Simulation summary

r2SCAN predicts that Ti3Ni12Zn (space group P4/mmm, No. 123) has a heat of formation of -0.38 eV/atom. r2SCAN+rVV10 gives Ba4Sb2O (space group I4mm) an effective mass of conduction electrons within the a–b plane of 0.19 m₀ and an electron effective mass along the c axis of 0.87 m₀. r2SCAN+SOC predicts that Na2PtH6 (space group Fm-3m) has a valence-band spin-splitting energy of 0.00 meV, a valence-band spin-splitting constant of 0.00 eV Å, a conduction-electron spin splitting of 0.00 meV and a SOC-induced spin-splitting parameter α (conduction band) of 0.00 eV Å. r2SCAN+U+rVV10 gives Cu2AuF8 (space group C2/m) an average volume per atom of 12.9 Å^3/atom.